At the vdW-DF3-opt1 level, the (110) surface of SrGaBi (space group Pnma) (8.4 Å film) shows an average DOS within approximately ±0.2 eV of the Fermi level of 0.223 states/eV per atom.
At the PBEsol+SOC level, NdOI (space group P4/nmm) shows a largest atomic spin magnetic moment of 2.830 μ_B and a magnitude of the largest atomic orbital magnetic moment of 2.259 μ_B.
According to PET-OMat-S (machine-learned potential), As substituting for Fe (next to 8 Fe) in Fe3Al (space group Fm-3m) (1 in 24) has a substitution energy of 0.06 eV.
According to HISS, v_{Mo}^{0} (next to 5 Ge and 5 Si) in Mo3Ge4Si2 (space group C2/m) (27 atoms/cell) has an average DOS within approximately ±0.4 eV of the Fermi level of 0.091 states/eV per atom.
At the r2SCAN meta-GGA level, Bi_{Rh} in CuRhF6 (space group R-3) (1/4 substitution) shows a cell parameter a of 4.897 Å, a unit-cell parameter c of 14.02 Å, an average nearest-neighbor distance at the 6-coordinate dopant site of 2.238 Å and a volume change per atom of 6.053 %.
According to rev-vdW-DF2, I_{Te} in Sc4As3Te (space group Cmmm) (1/4 substitution) (remark: doubtful: it includes the strain energy of another functional's geometry) has a substitution energy of 0.70 eV.
According to mBEEF, S_{Se}^{0} (next to 3 Cd and 1 Pb) in Pb3Cd3S4Se2 (space group Cm) (36 atoms/cell) has a theoretical largest spacing between adjacent energy levels near the Fermi level of 1.545 eV and a theoretical occupied-unoccupied gap of 1.545 eV.
According to r²SCAN+D3(BJ), a 2D form of VSn2Se6 (space group P-31m) (1L) has a ΔEf of -0.40 eV atom⁻¹.
According to SOGGA11, a neutral Zn-on-Cd antisite (site 1 of 2) in Cd4ZnTe5 (space group I-4m2) (30-atom cell, from the pure elements) (remark: doubtful: it includes the strain energy of another functional's geometry) has an energy of formation of -0.11 eV.
At the HSE12 level, PtAuBi6 (space group C2/m) shows an average DOS within approximately ±0.4 eV of the Fermi level of 0.398 states/eV per atom.
At the v2-sregTM level, Mo_{Ir}^{0} (site 2 of 2) in VMoIr6 (space group P-6m2) (24 atoms/cell) shows an average DOS within approximately ±0.4 eV of the Fermi level of 0.583 states/eV per atom.
At the LDA+U level, a thin film exposing the (0001) face of Ba (~14 Å thick, outermost Ba replaced by Eu) shows a vacuum work function of 2.58 eV.
At the vdW-DF3-opt2 level, a (110) slab of TaAuAg (space group P4/nmm) (film 8.1 angstroms in thickness) shows a vacuum work function of 4.79 eV.
At the GGA-PBEsol level, Ag_{Ni} (site 2 of 3) in Ba6Ni5O15 (space group R32) (1/5 substitution) shows a substitution energy of 3.37 eV.
According to HSEsol, Ag_{Pt} (next to 8 Ni and 4 Pt) in Co2Pt5Ni5 (space group C2/m) (1/15 substitution) has a largest atomic spin magnetic moment of 2.315 μ_B.
At the HISS level, a (0001) slab of Ta3Te4 (space group P6_3/m) (film 8.9 angstroms in thickness) shows an average DOS within approximately ±0.2 eV of the Fermi level of 0.345 states/eV per atom.
At the HSE06 hybrid DFT level, a (100) slab of LaNi2BiAs (space group P4/nmm) (film 8.8 angstroms in thickness) (remark: doubtful: it includes the strain energy of another functional's geometry) shows a surface formation energy of 0.84 J/m2.
At the r2SCAN meta-GGA level, a thin film exposing the (10-11) face of Nb6Ni7 (~8 Å thick, outermost Nb replaced by Ta) shows an average DOS within approximately ±0.2 eV of the Fermi level of 1.066 states/eV per atom.
At the r2SCAN meta-GGA level, AgIn3Sn2S8 (space group R3m) (remark: doubtful: the average over energy may be far from the value at the Fermi level itself, and can even change the other way) shows an average DOS within approximately ±0.4 eV of the Fermi level of 0.082 states/eV per atom.
According to TM, P_{S} (site 3 of 3) in MgCd3S3Se (space group Pm) (1/12 substitution) (remark: doubtful: it includes the strain energy of another functional's geometry) has a substitution energy of 2.79 eV.
At the HSE06 hybrid DFT level, YNbSi (space group I4/mmm) (remark: doubtful: it includes the strain energy of another functional's geometry) shows a ΔEf of -0.70 eV atom⁻¹.
According to r2SCAN meta-GGA, Zn3STe2 (space group Cc) has a ΔEf of -0.67 eV atom⁻¹.
At the r2SCAN meta-GGA level, Mo_{As} in Co2AsO4Cl (space group P2_1/m) (1/4 substitution) shows a net spin magnetic moment per cell of 23 μ_B and a largest atomic spin magnetic moment of 2.591 μ_B.
According to r2SCAN meta-GGA, a (110) film of IrIn2 (about 9 Å thick) has a vacuum work function of 4.36 eV.